Formula; Space group; System; Functional; Remark; Result
AgF6PbSc; P-31c; -; r2SCAN; -; "average Bader charge of Ag 0.79 e; average Bader charge of Pb 1.66 e; average Bader charge of Sc 2.25 e; average Bader charge of F -0.78 e"
OSc; P63/m; -; r2SCAN; metallic, and in good metals electrons carry most of the heat; "bulk/shear modulus ratio 3.02; longitudinal acoustic velocity 7.26 km s⁻¹; S-wave velocity VS 3.48 km s⁻¹; average sound velocity 3.91 km s⁻¹; Debye temperature (ΘD) 459 K; minimum lattice thermal conductivity 1.2 W/(m K)"
PRe4Zr9; P63/mmc; -; r2SCAN; -; "dNN(Re–Re) 2.69 Å; dNN(Zr–P) 2.69 Å; dNN(Zr–Re) 2.93 Å"
Ga2MgO6Te; C2/c; -; r2SCAN; -; cell volume per atom 12.0 Å^3/atom
Ni6PZn; R-3m; -; r2SCAN; -; cell volume per atom 10.8 Å^3/atom
Ga2Rh5Ti; I4/mmm; -; r2SCAN; -; "occupation n_4p per Ga atom 2.1; barycentre of the filled part of the Ga 4p band referenced to the Fermi energy -4.53 eV"
Cr2La2O9RaTi; Cmmm; -; HSE06; -; computed bandgap 3.45 eV
Ga2LaMg2Zn2; R-3m; -; r2SCAN; -; "occupation n_5d per La atom 2.4; barycentre of the filled part of the La 5d band referenced to the Fermi energy -2.04 eV; occupation n_4f per La atom 0.1; barycentre of the filled part of the La 4f band referenced to the Fermi energy -1.49 eV; occupation n_3d per Zn atom 9.9; barycentre of the filled part of the Zn 3d band referenced to the Fermi energy -7.61 eV"
Ag2Se4SnY; P2/m; -; r2SCAN; -; "electric field gradient Vzz at Y 1.49 ×10²¹ V/m²; asymmetry parameter of the electric field gradient at Y 0.48; electric field gradient Vzz at Sn 1.05 ×10²¹ V/m²; asymmetry parameter of the electric field gradient at Sn 0.97"
Sr2ScO3Br; P4/nmm; -; r2SCAN+rVV10; -; "conduction-band density-of-states effective mass 0.63 m_e; effective density of states in the conduction band at room temperature 1.3e+19 per cm³; energy offset of the second conduction band from the first 0.10 eV; hole eff. mass 1.8 m_e; valence-band density-of-states effective mass 3.7 m_e; hole effective density of states (Nv) at room temperature 1.8e+20 per cm³"
InSb3S6; Cmc21; -; r2SCAN+rVV10; -; "occupation n_5s per In atom 1.0; centroid of the occupied In 5s PDOS (E_VBM = 0) -6.59 eV; occupation n_5p per In atom 1.5; occupation n_5s per Sb atom 1.9; centroid of the occupied Sb 5s PDOS (E_VBM = 0) -7.88 eV; occupation n_5p per Sb atom 2.3"
Na2PaPuTe4; P2/m; -; r2SCAN+rVV10; -; computed energy gap for the semiconducting spin direction 2.03 eV
Al5CaY4; P4/mmm; -; r2SCAN; -; "dNN(Y–Al) 3.12 Å; dNN(Ca–Al) 3.19 Å"
K3Co2Br8; R-3m; -; r2SCAN+U+rVV10; -; "average Bader charge of K 0.88 e; average Bader charge of Co 1.08 e; average Bader charge of Br -0.60 e"
IrSc2Zn; P4/mmm; recoil-free γ-ray resonance absorption by iridium-193; r2SCAN; -; isomer shift (IS) at the Ir site relative to Ir metal 1.56 mm/s
InV(BF4)F2; P1; -; HSE06; -; maximum magnitude of the atomic-sphere moment μ(V) 2.19 Bohr magnetons
CoCu4Ge2S7; C2; -; r2SCAN; -; "occupation n_3d per Cu atom 9.7; centroid of the occupied Cu 3d PDOS (E_VBM = 0) -2.13 eV; occupation n_3d per Co atom 7.5; centroid of the occupied Co 3d PDOS (E_VBM = 0) -2.88 eV; occupation n_4s per Ge atom 1.3; centroid of the occupied Ge 4s PDOS (E_VBM = 0) -10.80 eV"
CoRhVZn; F-43m; -; r2SCAN; -; "dNN(Co–Zn) 2.54 Å; dNN(V–Co) 2.54 Å; dNN(V–Rh) 2.54 Å"
C11H11FN2O; P21; -; r2SCAN+rVV10; -; "dNN(H–O) 1.00 Å; dNN(C–H) 1.08 Å; dNN(C–N) 1.32 Å; dNN(C–F) 1.36 Å; dNN(C–C) 1.37 Å"
Mn3MoV2; P4/mmm; -; r2SCAN; -; "site-projected magnetic moment of V -1.94 Bohr magnetons; site-projected magnetic moment of Mo -0.92 Bohr magnetons"
CaCuSSe2Tb; Cmcm; -; r2SCAN shifted to the HSE06 gap; -; "static refractive index n(0) 2.61; electronic dielectric constant 6.82; RI at 589 nm 2.83; long-wavelength Δn 0.050; Δn at 589 nm 0.052; photon energy hν at the 1 per micron onset of direct absorption 2.52 eV"
Hf3Mn8V; Cm; -; r2SCAN; -; computed Eg (with SOC) 0.00 eV
AgBr6CdSc; P-31c; -; r2SCAN+rVV10; -; "electric field gradient Vzz at Ag -0.69 ×10²¹ V/m²; asymmetry parameter of the electric field gradient at Ag 0.00; electric field gradient Vzz at Cd 0.62 ×10²¹ V/m²; asymmetry parameter of the electric field gradient at Cd 0.00; electric field gradient Vzz at Sc -0.103 ×10²¹ V/m²; asymmetry parameter of the electric field gradient at Sc 0.00"
Mo2Se2TaTe4; R3m; -; r2SCAN+rVV10; -; "electric field gradient Vzz at Ta -17.7 ×10²¹ V/m²; asymmetry parameter of the electric field gradient at Ta 0.04; absolute value of the nuclear quadrupole coupling constant of tantalum 1357 MHz; highest-frequency Ta NQR line 291 MHz"